At the r2SCAN+D3(BJ) level, a two-dimensional crystal of LiZnCl3 (Cmc21, no. 36) (3-layer slab) shows a computed minimum direct band gap of 5.139 eV.

At the DFT-r2SCAN level, the (110) surface of Hf3Zr2CN4 (I4/mmm) (4.5 Å film) (remark: doubtful: it includes the strain energy of another functional's geometry) shows a γ_surf of 1.73 J m-2.

At the DFT-PBEsol level, MgZr3Rh4 (R-3m, no. 166) shows an atomic volume of 16.7 Å³/atom.

According to r2SCAN+rVV10, the strontium nickelate (10-10) surface (P63mc, no. 186) (18.5 Å thin film) has a computed E_gap of 1.60 eV.

According to DFT-r2SCAN, the point defect Si(Zn) in zinc tin antimonide (I-42d, no. 122) (1 of 8 replaced) (remark: doubtful: the moment doesn't fit the electron count, so bands are partly filled on this k-mesh) has a M_tot per cell of 0.502 Bohr magnetons and a maximum local spin moment of 0.038 Bohr magnetons.

According to rigid-ion Morse (force field), Mg3MnO4 (I4/mmm, no. 139) (remark: not the ground state; without LO-TO splitting) has a highest optical phonon frequency at Γ of 630 cm^-1.

According to DFT-PBEsol, Mg2InGa (F222) (remark: doubtful: the cell and its end members may not have kept one structure) has a ΔE_mix vs. I4/mmm In3Ga and I4/mmm Mg3Ga of -62.80 meV atom⁻¹.

At the DFT-r2SCAN level, the Ca2CdBi2 (100) surface (Cmc21, no. 36) (9.5 Å thin film) shows a computed E_gap of 0.63 eV.

According to r2SCAN+rVV10, the CaCoF4 (101) surface (I41/a, no. 88) (9.4 Å thin film) has an IP of 4.42 eV.

At the DFT-PBEsol level, a neutral Tl vacancy (8-fold site) in Pd3Tl2Se2 (R-3m) (28-atom cell) shows a density of electronic states g(E) within roughly 0.4 eV on either side of the Fermi level of 0.497 states/eV per atom.

At the r2SCAN+SOC level, the La2NSeF (110) surface (C2/m, no. 12) (11.4 Å thin film) shows an IP of 4.69 eV.

According to DFT-r2SCAN, Zn substituting for Al (site 4 of 5) in TiCuAl5 (R3m) (1 in 20) has an a-axis lattice constant of 2.809 Å, a unit-cell edge length c of 47.34 Å, an avg. dopant–NN distance (12 neighbors) of 2.820 Å and a relative change in mean atomic volume of -0.203 %.

According to DFT-HSE06, the point defect He(i)^0 in K6O2ClBr (Cmmm, no. 65) (cell size N_atoms = 30) has a computed widest band gap in the vicinity of the Fermi level of 2.375 eV and a computed gap between the highest occupied and lowest unoccupied levels of 2.375 eV.

According to HSE03, Ag2CuIn4 (C2/m) has a density of electronic states g(E) within roughly 0.2 eV on either side of the Fermi level of 0.341 states/eV per atom.

According to BLYP+U, RuO2 (P42/mnm) has a density of electronic states g(E) within roughly 0.4 eV on either side of the Fermi level of 0.687 states/eV per atom.

At the rVV10 level, Zr2TaS5Te (Cm) shows a K_0 of 34 GPa.

At the r2SCAN+rVV10 level, a sheet of GaSnTe (R-3m) (1 layer) shows a density of electronic states g(E) within roughly 0.2 eV on either side of the Fermi level of 0.045 states/eV per atom.

According to DFT-r2SCAN, the (100) surface of GaB2As2Sb (Imm2) (7.1 Å film) has a γ_surf of 0.69 J m-2.

According to DFT-HSE06, the chromium tetraboride (001) surface (Pnnm, no. 58) (4.2 Å thin film) (remark: doubtful) has an E_vac − E_F of 4.89 eV.

At the DFT-PBEsol level, CsCdBiBr6 (P312) (remark: doubtful) shows a directionally averaged hole effective mass (harmonic mean) of 6.326 m_0.

At the DFT-PBEsol level, the Pb4Cd2S3Se3 (010) surface (C2/m, no. 12) (18.5 Å thin film) shows an electron affinity χ of 3.96 eV.

At the HISS level, the Mo2N3 (010) surface (Cm, no. 8) (4.3 Å thin film) shows a computed minimum direct band gap of 0.642 eV.

According to DFT-r2SCAN, BaCuSi (P213, no. 198) has a heat of formation of -0.36 eV per atom.

At the DFT-r2SCAN level, the Sc5Co4Cu (110) surface (P4/mmm, no. 123) (4.3 Å thin film) shows a γ_surf of 1.62 J m-2.